crystal & space group & case & method & uniaxial stress σ (positive in tension) [GPa] \\
\hline
Hf3Ba4O10 & I4/mmm, tetragonal & uniaxial [001] strain of -3% & DFT (r2SCAN) & -7.838 \\
HfTe5 & Cmcm, orthorhombic & [001] axis strained by +3%, remaining dimensions unchanged & rev-vdW-DF2 & 1.907 \\
ilmenite-type VCuO3 & R-3, rhombohedral & uniaxial [0001] strain of +4.5% & DFT (r2SCAN) & 7.037 \\
Sn4Ir & Ccce, orthorhombic & [001] axis strained by +2%, remaining dimensions unchanged & DFT-PBEsol & 2.763 \\
MnB2 & P6/mmm & -1.2% uniaxial strain along [0001] & DFT (LDA) & -3.687 \\
WMoO6 & P4mm, tetragonal & uniaxial [110] strain of -1.6% & DFT (r2SCAN) & -7.355 \\